DFT results

monoclinic ordered TiSi0.625Ge0.375 (#12), -3% biaxial strain in the (100) plane, other dimensions held; PBE; E_strain: 30.03 meV atom⁻¹; average in-plane stress (tensile positive): -11.31 GPa